Computed values

Calculations on B-phase O2V with r2SCAN+U yield a maximum local magnetic moment of 1.05 Bohr magnetons, a magnetisation μ0M of 0.34 T, an absolute value of the spin polarization at EF of 100 % and an energy of the lowest non-ferromagnetic order relative to the ferromagnetic state of 7 meV per magnetic atom.